[HSE06] 1T-HfS2 [P-3m1], Mn on Hf's site (remark: this charge state isn't settled): distance from the Mn atom to its nearest neighbour, S (charge +1) = 2.38 Å, displacement of the Mn atom from the lattice site (charge +1) = 0.02 Å, distance from the Mn atom to its nearest neighbour, S (charge 0) = 2.40 Å, displacement of the Mn atom from the lattice site (charge 0) = 0.01 Å, distance from the Mn atom to its nearest neighbour, S (charge -1) = 2.39 Å, displacement of the Mn atom from the lattice site (charge -1) = 0.00 Å